{"compound": "reaction OH* → H* + O* on Ni/Si-terminated NiSi(010) (axes b < a < c)", "method": "rev-vdW-DF2", "breaking O-H bond distance at the TS [Å]": 1.37, "magnitude of the TS imaginary frequency with the slab atoms held fixed [cm⁻¹]": 1322, "transition-state net Bader charge of the adsorbate [e]": -1.25, "ZPE correction to E_a,fwd [eV]": -0.18}
{"compound": "amorphous ternary oxide containing indium and zinc in a mole ratio of 1 to 1", "system": "Zn atom (bonded to 5 O; 3.85 Å from the defect) at an O vacancy holding one H (charge +1; as H on metal; the missing O was bonded to 1 In and 3 Zn; nearest metals Zn at 1.9 Å, In at 1.9 Å, Zn at 2.1 Å, Zn at 2.6 Å and Zn at 3.3 Å)", "method": "HSE06 on r2SCAN geometries", "remark": "such values missed their lab check; a learned potential made the glass", "electric quadrupole interaction constant C_Q(⁶⁷Zn) [MHz]": -18.6}
{"compound": "non-polar orthorhombic (Pbcn) HfO2 with Ti on 6.25% of the cation sites", "system": "clamped to the polar phase's (001) plane at -1% biaxial strain, in its own lowest orientation, one quasi-random Hf30Ti2O64 cell", "method": "HSE06 on r2SCAN+rVV10 geometries", "remark": "not checked against measurements", "HOMO offset relative to the polar Pca2_1 film, with levels aligned at the anions [eV]": -0.38, "E_CBM − E_CBM(polar Pca21 film), aligned at the anions [eV]": 0.16}
{"compound": "aminated monoclinic HfO2(001), with 3.8 bridging NH2 and 3.8 bridging OH per nm²", "system": "reaction N-H* + HfCl4 → N-HfCl3* + HCl (first ligand exchange), surface cell area 1.06 nm²", "method": "transition-state theory on r2SCAN+rVV10", "remark": "this method missed its lab check on barriers; other bonds change too; the products lie above the transition state", "log10(k/s⁻¹) from the adsorbed state at 100 °C": -10.8, "log10(k/s⁻¹) from the adsorbed state at 200 °C": -5.8, "log10(k/s⁻¹) from the adsorbed state at 300 °C": -2.5, "log10(k/s⁻¹) from the adsorbed state at 400 °C": -0.2}
{"compound": "2H-aluminium nitride", "system": "P at the Al position, charge -1, spin 1/2, about Cs symmetry, nucleus: P with 2 N at 1.77 Å, part of the defect and with the most spin", "method": "HSE06", "remark": "this charge is never the stable one; the isotropic part lacks core polarization", "smallest-magnitude principal value of the ³¹P hyperfine tensor [MHz]": 252, "³¹P hyperfine parameter A_yy (principal value of intermediate magnitude) [MHz]": 282, "³¹P principal hyperfine coupling constant (largest in magnitude) [MHz]": 941}
{"compound": "Al0.75Sc0.25N with 18.8% cation-site Hf doping compensated by 6.25% cation-site vacancies in the layered-hexagonal (h-BN-type) phase, layers held planar", "system": "σ = 0, single SQS configuration, Al24Sc12Hf9N48", "method": "r2SCAN+rVV10", "unit-cell volume per cation site [Å³]": 23.06, "unit-cell c/a ratio": 1.258}
{"compound": "N2 dissociation (N2* → 2 N*) on Ir(111) with 3.9 preadsorbed NH per nm²", "system": "1.03 nm² surface supercell", "method": "rev-vdW-DF2", "remark": "this method missed its lab check on clean surfaces' barriers; the layer rearranges into a lower form than its reference; the barrier may be far too high, as the path may not begin at the reactant's lowest pose; counts from the reactant's rearranged layer; the top may be too high, as its layer is in a higher form than the reactant's; the search may have missed a lower arrangement of the layer", "activation energy from the adsorbed reactant [eV]": 2.91, "reverse barrier height, E_b,rev, from products at infinite separation on the surface [eV]": 2.49}
{"compound": "Mo(110), with half a layer of O in threefold hollows (2×1)", "system": "surface Mo atom (bonded to O and 10 Mo, and to Cl of the adsorbate; 1.1 Å below the adsorbate-free surface's top heavy atom; one of 2 alike) beside adsorbed atomic Cl, coverage 0.89 per nm²", "method": "PBEsol ΔSCF on r2SCAN+rVV10 geometries", "Mo 3d5/2 XPS peak position on a Fermi-referenced binding-energy scale calibrated with one measured line [eV]": 228.04, "Mo 3d5/2 core-level shift with respect to the substrate line [eV]": 0.15}